First-principles data

1. KSrTiF$_{6}$ [Imma, No. 74]: HSE06 theoretical energy gap 3.3 eV
2. Ca$_{2}$ZrWO$_{6}$ [P2$_{1}$/c, No. 14]: HSE06 theoretical lowest direct bandgap 1.52 eV
3. ScNb$_{3}$C$_{4}$ [Cmmm, No. 65]: r²SCAN mean Sc Bader volume 8.6 Å^3, mean Nb Bader volume 11.0 Å^3, mean C Bader volume 12.5 Å^3
4. NaBeGaCl$_{4}$ [P2$_{1}$/m, No. 11]: r²SCAN electron effective mass parallel to the layers 1.3 m0, density of states effective mass for electrons 1.4 m0, effective conduction band density of states (300 K) 4.1e+19 cm^-3, energy separation to the next conduction band 0.11 eV, effective mass (holes) 1.2 m0, in-plane hole mass 1.6 m0
5. TaVNi [Amm2, No. 38]: r²SCAN formation enthalpy -0.2 eV atom⁻¹
6. La$_{4}$Rh$_{7}$P$_{6}$ [Im$\bar{3}$m, No. 229]: r²SCAN unscreened Drude ħω_p 2.08 eV, first (lowest) plasmon energy 16.19 eV, LSPR quality factor −ε′/ε″ (λ = 633 nm) 0.11, solar absorptance α$_{s}$ (opaque) 49 %, light transmittance τ$_{v}$ of a 10 nm layer 34 %, average interband contribution to Im(ε) in the 800–2500 nm range 35
7. Zr3NbTe8 [R-3m]: r²SCAN+rVV10 magnitude of e²qQ/h at the Nb site 46.8 MHz, max. NQR freq. (Nb) 7.79 MHz
8. IrSe$_{2}$ (iridium(IV) selenide) [Pnma, No. 62]: r²SCAN with spin–orbit coupling valence-band spin-splitting energy 0.00 meV, spin-splitting parameter α of the valence band 0.00 eV Å, SOC-induced conduction-band spin splitting 0.00 meV, SOC-induced spin-splitting parameter α (conduction band) 0.00 eV Å
9. Rb$_{3}$Sc$_{3}$TiSe$_{8}$ [R$\bar{3}$m, No. 166]: r²SCAN+rVV10 shifted to the HSE06 gap theoretical absorption threshold measured from the band-gap energy 0.07 eV, photon energy hν at the 10 per micron onset of direct absorption 2.34 eV, optical absorption coefficient for vertical transitions at a wavelength of 589 nm 6.4 per μm, ideal solar conversion efficiency of a 0.5 micron thick PV cell without phonon-assisted absorption 30.0 %
10. C$_{14}$H$_{15}$ClN$_{2}$OPd [P$\bar{1}$, No. 2]: HSE06 theoretical energy gap 3.6 eV
11. Pt$_{6}$Zn$_{5}$Si [Immm, No. 71]: r²SCAN absorption cross section per unit volume of a small sphere in water from 400 to 700 nm 19 μm²/μm³, absorption cross section per unit volume of a small sphere in water from 700 to 1350 nm 5.4 μm²/μm³
12. NiPd$_{2}$Pt [P4mm, No. 99]: r²SCAN average interband contribution to Im(ε) in the 800–2500 nm range 54